diamond (carbon), C_i-B_C, charge 0, spin 1/2, about Cs symmetry, nucleus: C with 3 C at 1.25 to 1.44 Å and 1 B at 1.89 Å, part of the defect, 1.25 Å from the atom with the most spin | DFT-HSE06 | isotropic ¹³C hyperfine coupling constant: -34.6 MHz | dipolar part of the ¹³C hyperfine interaction, (A∥ − A_iso)/2: -5.97 MHz | Voronoi spin population of the atom: -0.020 electrons | PAW-sphere s spin population of the atom: -0.006 electrons | integrated p spin density inside the atomic PAW sphere: -0.033 electrons
perovskite KNbO3, (111) film at +2% biaxial strain, space group Cm, pseudocubic axes a ≤ b ≤ c | DFT (LDA) (remark: the same calculation in PBEsol on the r2SCAN+rVV10 structure missed its lab check) | electronic contribution to the permittivity along a: 5.56 | high-frequency dielectric constant along b: 5.63 | clamped-ion dielectric constant in the c direction: 5.63
bixbyite indium oxide, Sc_In center, 1 × 10²⁰ cm⁻³ defects in the +2 charge state on C2 indium sites, excluding phonon scattering by free carriers | r2SCAN + T-matrix and Boltzmann transport (remark: this method missed its lab check on dopants that give free carriers; the defect's scattering is probably a little low) | average phonon-defect scattering rate at 0.5 THz: 0.047 ns⁻¹ | average phonon-defect scattering rate at 1 THz: 0.70 ns⁻¹ | average phonon-defect scattering rate at 1.5 THz: 3.4 ns⁻¹ | average phonon-defect scattering rate at 2 THz: 11 ns⁻¹ | average phonon-defect scattering rate at 3 THz: 68 ns⁻¹ | average phonon-defect scattering rate at 4 THz: 78 ns⁻¹
acetic acid adsorbed on GaN(10-10), with one NH2 on each top Ga and one H on each top N, molecular adsorption, coverage 1.01 nm⁻² | r2SCAN+rVV10 (remark: at best metastable, as a reacted form is lower in r2SCAN+rVV10) | shortest O-H···N hydrogen bond length, from adsorbate H to acceptor N: 1.43 Å | largest Δr(O–H) upon adsorption: 0.148 Å | largest Δr(C–O) upon adsorption: -0.057 Å | largest Δr(C–C) upon adsorption: 0.008 Å
O-deficient orthorhombic Pca2_1 ZrO2 with uncompensated vacancies on 1.56% of the O sites, (001) film, biaxial strain of -2%, Zr32O63 cell, uniform switching in which the structure passes through the tetragonal phase | HSE06 on r2SCAN+rVV10 geometries | calculated energy gap (at the transition state): 2.3 eV
reaction Mo((CH3)3CN)2(N(CH3)2)2* → Mo((CH3)3CN)2(N(CH3)2)* + N(CH3)2* on Mo(110) precovered with 14.3 Zn per nm², 1.75 nm² of surface per periodic cell | optB88-vdW//rev-vdW-DF2 (remark: the same calculation in rev-vdW-DF2 missed its lab check on clean surfaces' barriers; DFT didn't follow the whole path; it binds differently on the clean surface) | ETS(covered) − ETS(clean), both relative to the gas phase: 3.27 eV
rhenium in place of an ruthenium atom in amorphous Ru50Zr50, mean value over the sites sampled | PBEsol on r2SCAN geometries (remark: the same calculation in r2SCAN missed its lab check; a learned potential made the glass; sites were chosen for an easy hop of the host's atom) | vacancy-hop activation energy relative to Ru self-diffusion (migration barrier difference minus binding energy): 0.24 eV
interstitial H near the a-ZrO2/a-Al2O3 interface, depth of 4.2 Å in amorphous ZrO2 from interface 2, 1 O neighbor(s) in charge state +1, 2 Zr neighbor(s) in charge state -2 | DFT-HSE06 (remark: one site in one model; this method missed its lab check) | ε(+1/-1) − E_VBM, a-ZrO2: 3.58 eV | separation between the amorphous ZrO2 conduction-band edge and the +1/-1 trap level, EC − Et: 1.48 eV | ε(+1/-1) − E_VBM, a-Al2O3: 3.20 eV | separation between the amorphous Al2O3 conduction-band edge and the +1/-1 trap level, EC − Et: 2.24 eV
initially bare NiSi(010), in the setting Pnma, whose b is the shortest axis, after adsorbing 21.3 O per nm², 1.13 nm² cell | rev-vdW-DF2//r2SCAN+rVV10 (remark: a rebuilt layer, which a real surface needn't reach; the starting surface has a lower form) | work function: 5.57 eV | modification-induced work function change, ΔΦ: 0.70 eV
subsurface interstitial N under the Si/Ti-terminated TiSi(210) surface, axes b < c < a, the most weakly bound atom of an adsorbed layer of 10.3 N atoms/nm² (10 per cell), with the others left on the surface, most stable site up to 2.15 Å deep | rev-vdW-DF2 (remark: this method missed its lab check on pure metals; the layer reconstructs the surface, and other reconstructions may be lower; reference state: metastable, as a structure with one of the layer's atoms under the surface lies lower) | energy with respect to surface-adsorbed N: 0.00 eV
addition reaction RuOF4 + HBr → Ru(OH)BrF4 in the gas phase | ωB97X-D3(BJ) (remark: spin-contaminated) | entropy of reaction at 298 K and 1 bar: -115.3 J/(mol K) | zero-point energy correction to the reaction enthalpy: 12.1 kJ mol⁻¹
the gas-phase protolysis Hf(N(CH3)2)4 + (CH3)2NNH2 → Hf(CH3N(CH3)NH)(N(CH3)2)3 + HN(CH3)2 | transition-state theory with Eckart tunneling on PBE0-D3(BJ)//ωB97X-D3(BJ) (remark: the same calculation in ωB97M-V missed its lab check on rates; overstated, as the saddle lies below the reactants) | log₁₀ of the second-order rate constant (cm³ molecule⁻¹ s⁻¹) in the infinite-pressure limit at 100 °C: -14.5 | log₁₀ of the second-order rate constant (cm³ molecule⁻¹ s⁻¹) in the infinite-pressure limit at 200 °C: -14.9 | log₁₀ of the second-order rate constant (cm³ molecule⁻¹ s⁻¹) in the infinite-pressure limit at 300 °C: -15.1 | log₁₀ of the second-order rate constant (cm³ molecule⁻¹ s⁻¹) in the infinite-pressure limit at 400 °C: -15.2
amorphous Ga-Zn oxide (Ga:Zn = 1:5), O atom (bonded to 4 Zn at 1.93 to 2.10 Å), defect-free, quenched sample 3 | r2SCAN with semicore states (remark: such values missed their lab check; a learned potential made the glass) | C_Q (e²qQ/h) of ¹⁷O: -2.28 MHz
Si(111), with one F on each top Si atom, after adsorbing 3.5 F per nm², 1.15 nm² cell | rev-vdW-DF2//r2SCAN+rVV10 (remark: a rebuilt layer, which a real surface needn't reach; r2SCAN+rVV10 missed its lab check on level shifts) | vacuum level offset between the modified and unmodified surfaces (modified minus unmodified), referenced to the bulk-like region of the slab: -0.28 eV
adsorbate-free hexagonal La2O3(0001), etch step CH3F(g) → CH3 (on 1 O) + F (on 3 La), with the surface's La-O formed (CH3F breaking its C-F bond), computational cell spanning 1.20 nm² in the surface plane | r2SCAN+rVV10 | zero-point energy correction to the barrier relative to the adsorbed reactant: -0.06 eV | ZPE correction to ETS (referenced to the separated reactants): -0.03 eV | zero-point energy term in the adsorption energy of the pre-reaction complex: 0.03 eV | vibrational zero-point correction to the product energy with respect to the infinitely separated reactants: 0.04 eV
rhombohedral ZnInGaO4 (indium gallium zinc oxide) in No. 160, As_In center, ordered structure, neutral charge state, defect concentration 1×10²⁰ cm⁻³ | HSE06 (partly with r2SCAN force constants) + T-matrix and Boltzmann transport (remark: the same calculation in r2SCAN missed its lab check; the real, disordered material conducts heat much less well) | average inverse relaxation time for phonon-defect scattering at 1.5 THz (force-constant change ΔK only): 1.5 ns⁻¹
pristine InAs(110) surface, reaction ZnEt2 → ZnEt* + Et* (dissociative adsorption), cell cross-section 1.57 nm² parallel to the surface | r2SCAN+rVV10 | net Bader charge of the reacting In atom at the saddle point: 0.86 e | net Bader charge of the reacting As atom at the saddle point: -0.90 e | net Bader charge of the reacting Zn atom at the saddle point: 0.77 e | net Bader charge of the reacting C atom at the saddle point: -0.40 e
monoclinic hafnium oxide, Li_i-Al_Hf, charge +1, spin 1/2, about C1 symmetry, nucleus: Hf with 7 O at 2.06 to 2.21 Å, 3.19 Å from the atom with the most spin | DFT-HSE06 (remark: the isotropic part lacks core polarization) | hafnium-177 hyperfine interaction tensor eigenvalue closest to zero: -7.72 MHz | ¹⁷⁷Hf principal hyperfine coupling constant (middle by magnitude): -8.01 MHz | principal component of A(¹⁷⁷Hf) with the largest absolute value: -9.05 MHz
H-terminated Si0.5Ge0.5(100)-(2×1), one H per dimer atom, with Cl replacing H at 4.9 nm⁻², recoil ejection of SiCl from the surface, SiCl recoiling as a unit along the outward normal, bound to the surface by 3 Si–Ge bonds, its Si initially 2.03 Å below the uppermost atom, 1.22 nm² supercell at 0 K | HSE06 on r2SCAN geometries (remark: not checked against measurements) | frozen-fragment dissociation energy for loss of neutral SiCl: 5.84 eV
I transfer to the surface (AlI3* → AlI2* + I*) on the Al-terminated Al3Ti(110) slab with a preadsorbed Cl layer of 10.0 atoms nm⁻², 1.4 nm² of surface per periodic cell | r2SCAN+rVV10//rev-vdW-DF2 (remark: the same calculation in rev-vdW-DF2 missed its lab check on clean surfaces' barriers; the layer has a lower arrangement that the search missed; the surface itself rearranges; may include the slab's own magnetism; may include a further rebuilding of the surface) | transition-state energy relative to the gas-phase reactant: 0.46 eV
a-Ga-Zn-O (cation ratio Ga:Zn = 5:1), O atom (bonded to 3 Ga; 2.90 Å from the defect) at interstitial H (charge -1; as a hydroxyl; nearest metals Zn at 2.3 Å, Ga at 2.3 Å, Ga at 2.4 Å, Ga at 2.7 Å and Ga at 3.0 Å) | DFT-r2SCAN (remark: such values missed their lab check; a learned potential made the glass; metals trap two of the electrons; includes a lasting rearrangement of the glass) | C_Q (e²qQ/h) of ¹⁷O: 5.98 MHz | asymmetry parameter η of the electric field gradient tensor: 0.10
β-Si3N4(0001) with 6.0 NH2/nm² and 6.0 NH/nm², band of the twist of CH2 bonded to C and Ru (mixed with the rock of CH2 bonded to C and Ru; the lower in wavenumber of 2 such; one mode per cell) at the reacting site after the step Ru(dmbd)(CO)3 → Ru(dmbd)(CO)2* + CO (dmbd = 2,3-dimethylbutadiene), cell covering 1.5 square nanometres | rev-vdW-DF2 (remark: not checked against measurements; the product may have lower forms) | surface-normal component of the infrared intensity per cell: 4.6 km/mol
the reaction HCOOH* → HCO* + OH* on Ru(0001) precovered with 2.0 CH2CHCHCH2 per nm², 1.02 nm² cell | RPBE//rev-vdW-DF2 (remark: any barrier to entering the layer is left out) | transition-state energy relative to the gas-phase reactant: 0.51 eV
Sb2Te3 (antimony telluride), tellurium recoil atom, tetradymite structure, PKA bonded to 3 Sb, 140-atom supercell at 0 K, r2SCAN+rVV10 lattice, recoil along [0.93 -1 0.07 -0.01], 36° from the nearest bond direction, impact parameter 1.8 Å with the Sb atom 2.4 Å ahead, single trajectory at 8.29 eV recoil energy | RPBE on r2SCAN geometries (remark: not checked against measurements) | stored energy of the relaxed damage: 3.24 eV